rev-vdW-DF2//r²SCAN+rVV10 gives the reaction Si2H6 → SiH3* + SiH3* on amorphous HfO2 with 6.7 OH per nm² (1.19 nm² cell) (remark: not checked against measurements; one patch of a glass that a learned potential made; other bonds change too) a reaction energy (from the separated reactants to the adsorbed products) of -0.38 eV.
r²SCAN+rVV10 predicts that the reaction Mo(CO)6 → Mo(CO)5* + CO* at a full inhibitor layer of acetic acid (bound by AcOH → C2H3O* + O* + ½ H2; 3.9 per nm²) on bare molybdenum(110) (1.54 nm² cell) (remark: not checked against measurements; other bonds change too) has a reaction energy (from the separated reactants to the adsorbed products) of -1.27 eV.
r²SCAN+rVV10 gives the reaction O-[C3H9Si]* + Mn(iPr-amd)2 → O-Mn(iPr-amd)* + [C3H9Si]iPr-amd (Mn(iPr-amd)2 = bis(N,N'-diisopropylacetamidinato)manganese) at a full inhibitor layer of (dimethylamino)trimethylsilane (bound by SiMe3(NMe2) + H* → SiC3H9* + C2H7N; 2.8 per nm²) on amorphous SiO2 with 4.1 OH per nm² (1.45 nm² cell) (remark: not checked against measurements; one patch of a glass that a learned potential made; the slab has a lower form) a reaction energy (from the separated reactants to the adsorbed products) of 1.20 eV and a reaction energy (from the separated reactants to the separated products) of 0.66 eV.
rev-vdW-DF2//r²SCAN+rVV10 gives the reaction [C3H3N2]* + Ru(tmm)(CO)3 → [C3H3N2]Ru(tmm)(CO)2* + CO (Ru(tmm)(CO)3 = tricarbonyl(trimethylenemethane)ruthenium) at a full inhibitor layer of imidazole (bound by imidazole → C3H3N2* + ½ H2; 3.9 per nm²) on pristine (100) surface of TiN (1.78 nm² cell) (remark: not checked against measurements; other bonds change too) a reaction energy (from the separated reactants to the adsorbed products) of 0.21 eV and a reaction energy (from the separated reactants to the separated products) of 0.25 eV.
r²SCAN+rVV10 gives the reaction NiCp2 → C10H9Ni* + H* (by C-H scission; NiCp2 = bis(cyclopentadienyl)nickel) at a full inhibitor layer of aniline (bound by aniline → C6H6N* + ½ H2; 1.9 per nm²) on bare ruthenium(0001) (1.57 nm² cell) (remark: not checked against measurements) a reaction energy (from the separated reactants to the adsorbed products) of -1.41 eV.
HSE06-D3(BJ)//r²SCAN+rVV10 gives the reaction C4H9S* + H2 → BuSH + H* at a full inhibitor layer of butanethiol (bound by BuSH + OH* → C4H9S* + H2O; 5.7 per nm²) on Co native oxide surface model: wurtzite CoO(0001), 5.7 OH/nm², all bridging (1.40 nm² cell) (remark: r2SCAN+rVV10 missed its lab check on layers' densities and losses; the reference surface relaxed to a lower form; the surface rearranged as it relaxed) a reaction energy (from the separated reactants to the separated products) of 1.91 eV.
HSE06-D3(BJ)//r²SCAN+rVV10 predicts that the reaction [C4H9S]* + MoCl5 → Cl* + [C4H9S]MoCl4 at a full inhibitor layer of butanethiol (bound by BuSH + NH2* → C4H9S* + NH3; 3.4 per nm²) on silicon (100)-(2×1) surface in which every dimer carries one NH2 group and one hydrogen atom (NH2 always on the same side of the row) (1.18 nm² cell) (remark: not checked against measurements) has a reaction energy (from the separated reactants to the adsorbed products) of -1.15 eV and a reaction energy (from the separated reactants to the separated products) of -0.33 eV.
optB88-vdW//r²SCAN+rVV10 gives the reaction C2H6Si* → CH3* + CH3Si* at a full inhibitor layer of dichlorodimethylsilane (bound by SiMe2Cl2 → SiC2H6* + 2 Cl*; 2.0 per nm²) on bare tungsten(110) (1.48 nm² cell) (remark: r2SCAN+rVV10 missed its lab check on layers' densities and losses; other bonds change too; the products may lie far above their lowest places) a reaction energy (to the adsorbed products) of -0.06 eV.
RPBE//r²SCAN+rVV10 gives the reaction Ru(acac)3 → C15H20O6Ru* + H* (by C-H scission; Ru(acac)3 = tris(acetylacetonato)ruthenium) on bare copper(111) (1.48 nm² cell) (remark: not checked against measurements) a reaction energy (from the separated reactants to the adsorbed products) of 2.49 eV.
rev-vdW-DF2//r²SCAN+rVV10 predicts that the reaction O-H* + RuO4 → O-RuO3(OH)* on Si0.5Ge0.5(100) with Si–Ge dimers each carrying OH on the Si and H on the Ge, the OH alternating sides along the row (1.22 nm² cell) (remark: not checked against measurements; one random arrangement of the alloy) has a reaction energy (from the separated reactants to the adsorbed products) of -0.66 eV.
r²SCAN+rVV10 gives the reaction O-[C4H12NSi]* + MoO2(acac)2 → O-MoO(acac)2(O[C4H12NSi])* (MoO2(acac)2 = bis(acetylacetonato)dioxomolybdenum) at a full inhibitor layer of bis(dimethylamino)dimethylsilane (bound by SiMe2(NMe2)2 + H* → SiC4H12N* + C2H7N; 1.8 per nm²), less one molecule per cell, on amorphous Al2O3 with 7.2 OH per nm² (1.11 nm² cell) (remark: not checked against measurements; one patch of a glass that a learned potential made; the slab has a lower form) a reaction energy (from the separated reactants to the adsorbed products) of -0.99 eV.